Computed values

bare Ag(111), ordered monolayer of the carboxylic acid C3H6O2 (R-COOH → RCOO* + ½ H2, R = ethyl), 4.63 molecules per nm², 1 per cell by optB88-vdW on rev-vdW-DF2 geometries (remark: this kind of calculation missed its lab check; such changes were mostly too negative; noisy by about 0.05 eV) -> change in work function on coating -0.13 eV
hydroxylated hexagonal La$_{2}$O$_{3}$(0001) (10.0 OH/nm²), C atom (bonded to 3 H and C; one of 2 alike) of intact adsorbed acetylacetone (enol), coverage 0.83 per nm² by r2SCAN ΔSCF on r2SCAN+rVV10 geometries (remark: not checked against measurements; one of several forms of this termination; the surface is metastable, as it has a lower form; at best metastable, as a reacted form is lower; a bond of the surface opens) -> initial-state part of the C 1s shift (relative to C bonded to 3 H and C in gaseous Hacac, a mean over 2 such atoms) -1.17 eV
Si-rich hydrogenated amorphous silicon nitride (a-SiN:H, 13 at.% H, Si$_{52}$N$_{56}$H$_{16}$ supercell), reaction Si-N + HCl → Si-Cl + H-N of one molecule with one Si-N bond, at one 1.76 Å bond picked for a low transition state, with the attacked Si bonded to 3 N and 1 Si, and the leaving N to 3 Si at angles of 106° and 117° to the bond, at the transition state by r2SCAN+rVV10 (remark: the glass is a bond-switching model; the highest of 2 saddles; the attacked bond doesn't fully break) -> Bader charge of the attacked Si 2.33 e, Bader charge of the leaving N -2.18 e, Bader charge of the molecule's Cl -0.55 e, Bader charge of the transferred H 0.42 e
W deposition on an W(110) substrate by thermal ALD with sequential exposures to W(CH$_{3}$)$_{6}$ and then NH$_{3}$, doses: 10 Pa for 2 s then 100 Pa for 10 s, with 5 s purges by a mean-field microkinetic model on r2SCAN+rVV10//rev-vdW-DF2 (worse than guessing on published processes) (remark: this model missed its lab check; the model has no sink for the precursor's carbon, so any that stays limits growth; saturation is unsure, as dense layers rebuild the surface; no growth of W, with solid C favoured; that may be false, as this functional puts deposition too far uphill) -> net W growth per cycle (100 °C) 0.00 atoms/nm², net W growth per cycle (200 °C) 0.00 atoms/nm², net W growth per cycle (300 °C) 0.00 atoms/nm², net W growth per cycle (400 °C) 0.00 atoms/nm²
amorphous In-Ga-Zn-O (In:Ga:Zn = 1:1:2), O atom (neighbours Ga at 1.89 Å (which has 4 O), Zn at 1.92 Å (4 O), In at 2.08 Å (5 O)), defect-free, quenched sample 5, 1 eV broadening, energy scale calibrated to ZnO's measured peak by LAK with a full core hole on r2SCAN geometries (remark: not checked against measurements; a learned potential made the glass) -> peak cross-section of the O K-edge absorption (1st of 2 peaks) 0.92 Mb, peak cross-section of the O K-edge absorption (2nd of 2 peaks) 1.10 Mb
α-quartz GeO$_{2}$, Y-vacancy pair (Y$_{\mathrm{Ge}}$–V$_{\mathrm{O}}$), in its lowest form at each charge by HSE06 (remark: not checked against measurements) -> relaxation volume (charge +1, Fermi level at the valence band top) 4.1 Å³, relaxation volume (charge +1, Fermi level at the conduction band bottom) 13.1 Å³, slope of the formation energy with tensile biaxial strain in the (001) plane (charge +1, Fermi level at the valence band top) -13 meV/%, slope of the formation energy with tensile strain under uniaxial stress along [100] (charge +1, Fermi level at the valence band top, minimum over orientations) -10 meV/%, slope of the formation energy with tensile strain under uniaxial stress along [100] (charge +1, Fermi level at the valence band top, maximum over orientations) 1 meV/%
hydroxylated monoclinic ZrO$_{2}$ ($\bar{1}$11) facet with 4.5 μ-OH groups per nm², C atom (bonded to 3 H and C; one of 2 alike) of intact adsorbed Ru(EtCp)2, coverage 0.75 per nm² by r2SCAN ΔSCF on r2SCAN+rVV10 geometries (remark: not checked against measurements) -> core-level C 1s binding-energy shift (relative to C bonded to 3 H and C in gaseous Ru(EtCp)2) -0.40 eV, initial-state part of the C 1s shift (relative to C bonded to 3 H and C in gaseous Ru(EtCp)2) 0.33 eV, final-state (screening) part of the C 1s shift (relative to C bonded to 3 H and C in gaseous Ru(EtCp)2) -0.73 eV
an antiparallel bilayer of GeI2 in AbC AcB stacking, sites lettered from the bottom, anions in capitals by r2SCAN+rVV10 (remark: not checked against measurements) -> electrostatic potential step (vacuum above minus below) 4.8 mV, mean electrostatic potential at the upper layer's atoms minus the lower's 5.4 mV, electron transfer from the lower layer to the upper -0.20 ×10¹² cm⁻²
protolytic elimination of C$_{2}$H$_{6}$ from Al(C$_{2}$H$_{5}$)$_{2}$(CH$_{3}$O) + CH$_{3}$OH to form Al(C$_{2}$H$_{5}$)(CH$_{3}$O)$_{2}$ in the gas phase by CCSD(T)//ωB97X-D3(BJ) -> reaction enthalpy at 298 K -149.0 kJ/mol
Ga/P co-substituted Pca2₁ Hf$_{0.5}$Zr$_{0.5}$O$_{2}$ (Ga on 3.12% of cation sites, P on 3.12% of cation sites), stress-free, one quasi-random Hf15Zr15GaPO64 cell, uniform polarization reversal with oxygen crossing the cation planes, through Pbcm by PBEsol (remark: the same calculation in r2SCAN+rVV10 missed its lab check; real films switch at far lower fields) -> intrinsic coercive field from the path's steepest slope (forward) 31.7 MV/cm, intrinsic coercive field from the path's steepest slope (backward) 32.2 MV/cm
first reaction intermediate formed when H$_{3}$PO$_{4}$ breaks the Si-O bond of Si(OH)$_{2}$F-OSi(OH)$_{3}$ (a model cluster for SiO$_{2}$) in water, 4 further explicit waters, etchant at 1 mol/L, associative path; at this point: adduct by ωB97M-V/SMD//B3LYP-D4 -> Si-O Wiberg bond order (bond to the leaving group) 0.68, intrinsic atomic orbital charge on the central Si 1.93 e, intrinsic atomic orbital charge on the leaving O -1.03 e
(100) surface of Si$_{0.5}$Ge$_{0.5}$ with each dimer capped by OH at silicon and H at germanium, the groups alternating sides along the row, F atom (in F4S, which has no bond to the surface; bonded to S; one of 2 alike) of reacted SF6 (split into F4S (with no bond to the surface) and 2 × F (on Si)), coverage 0.82 per nm² by PBEsol ΔSCF on r2SCAN+rVV10 geometries (remark: its lab check passed, but had no case like this; one random arrangement of the alloy; other products may be lower; less sure, as electrons probably drifted into a level that the hole pulls down) -> core-level F 1s binding energy (from the vacuum level of the adsorbate-free surface, calibrated to one measured line) 692.64 eV